Calculated properties

- MgHf3N4 (space group Pm-3m), (100) surface, slab: large: DFT (r2SCAN) NH3 adsorption energy (r2SCAN) -0.97 eV
- Ag2GeTe3 (space group Imm2), (010) facet: r²SCAN+rVV10 specific surface energy 0.3 J/m2
- Cd4BeTe5 (space group I-4): hybrid DFT (HSE06) calculated smallest valence-to-conduction band separation at the same k-point 1.98 eV, calculated band gap with SOC 1.68 eV
- CsCl-type FeRh: DFT (r2SCAN) mean formation energy of a set of vacancies 1.26 eV
- α-GaN, point defect Co_Ga: r²SCAN, against HSE06's band edges donor transition level below the conduction band minimum 2.50 eV, energy of the defect's acceptor level (E_VBM = 0) 1.80 eV, deepest defect energy level (above the VBM or below the CBM, whichever is closer) 1.40 eV
- Sr2Ge2Se5 (space group P21/c): DFT (r2SCAN) volume per atom 27 Å^3/atom
- Sr3LaMg4 (space group P4/mmm): DFT (r2SCAN) K_0 23 GPa
- CaPt3Ge (space group P4/nmm): DFT (r2SCAN) formation enthalpy -0.8 eV/atom
- ordered Ba0.5Sr0.5O (space group R-3m), point defect O_i: DFT (r2SCAN) single-atom oxygen binding energy in the host -0.01 eV, relaxation volume Ω_rel of an interstitial oxygen atom 11.6 Å3, change in total magnetic moment of the cell on adding one O atom 0.00 μ_B
- Mg3In2Se6 (space group R-3m), neutral point defect V_Mg, Mg-rich: r²SCAN+rVV10 formation energy 4.8 eV
- Ba2Ho(BO3)2Cl (space group P21/m), (001) facet: band alignment in G0W0 (on r²SCAN's bands) (remark: 4f levels left out) ionization energy (G0W0) 6.29 eV, EA (G0W0) -0.55 eV, E_v(CdTe) − E_v (G0W0, lowest-energy facet) 0.00 eV, minimum carrier injection barrier from CdTe in G0W0 0.00 eV, G0W0 conduction band offset relative to CdTe for the most stable surface 5.04 eV
- SrGa4O7 (space group C2/c), point defect O_i: DFT (r2SCAN) single-atom oxygen binding energy in the host -1.33 eV, relaxation volume Ω_rel of an interstitial oxygen atom 6.8 Å3, change in total magnetic moment of the cell on adding one O atom 0.00 μ_B